Simulation summary

* Sr3LaPd4As4 in C2/m: vdW-DF (remark: doubtful: it includes the strain energy of another functional's geometry) energy of mixing from LaPdAs and SrPdAs in the P63/mmc structure -6.838 meV/atom